First-principles data

At the PBEsol level, monoclinic In2Sc4AlYN8 (C2/m) shows a mean atomic volume of 12 Å^3/atom.
At the PBE+D3(BJ) level, neutral V(S) (next to 1 Mo and 2 Zr) in orthorhombic MoZrS4 (Pmma) (24-atom cell) shows a density of states N(E) averaged over approximately E_F ± 0.4 eV of 0.498 states/eV per atom.